First-principles data

Q: What does HSE06+SOC give for conduction electrons in β′-molybdenum trioxide?
A: The highest power factor over relaxation time (300 K) is 14 ×10¹⁰ W/(m K² s), the highest power factor over relaxation time (600 K) is 30 ×10¹⁰ W/(m K² s) and the highest power factor over relaxation time (900 K) is 48 ×10¹⁰ W/(m K² s).

Q: What does HSE06+SOC give for holes in Zn3Al2SeS5 in R3?
A: The highest power factor over relaxation time (300 K) is 10 ×10¹⁰ W/(m K² s), the highest power factor over relaxation time (600 K) is 21 ×10¹⁰ W/(m K² s) and the highest power factor over relaxation time (900 K) is 29 ×10¹⁰ W/(m K² s).